Computed values

crystal	space group	method	volume per atom [Å³ per atom]
β-germanium nitride	No. 176	vdW-DF3-opt2	12.5